Computed values

bare W(110), surface W atom (bonded to H and 10 W, and to 2 C of the adsorbate; 0.1 Å above the adsorbate-free surface's top heavy atom) beside reacted EtI (split into C2H5 (on W) and I (on W)), coverage 0.88 per nm²
functional: r2SCAN+rVV10
remark: other products may be lower
bond distance R(W–H): 2.01 angstrom
min. W-W bond distance: 2.72 angstrom
max. W-W bond distance: 3.18 angstrom
shortest W–C bond length to the adsorbate: 2.41 angstrom
longest W–C bond length to the adsorbate: 2.52 angstrom